Calculated properties

Within rVV10, ordered AlTe$_{0.25}$Se$_{0.5}$S$_{0.25}$ (space group Pm, #6) is found to have a lowest optical phonon frequency at Γ (imaginary shown as negative) of 60.02 cm^-1.

Ni1 O2 (space group P6$_3$mc, #186) (+0.75% equibiaxial strain in (0001)) was studied in vdW-DF-cx (remark: doubtful: it relaxed to a cell whose proportions differ from the given one's by over 8%), where its lowest optical phonon frequency at Γ (imaginary shown as negative) equals 39.08 cm^-1.